Computed values

LiCm2OsO6 in P21/c
functional: DFT (r2SCAN)
electrons per atom (filled shells, Cm 6d): 1.2
band centre from the valence band top (filled shells, Cm 6d): -4.29 eV
electrons per atom (filled shells, Cm 5f): 7.1
band centre from the valence band top (filled shells, Cm 5f): -1.71 eV
electrons per atom (filled shells, Os 5d): 5.3
band centre from the valence band top (filled shells, Os 5d): -4.51 eV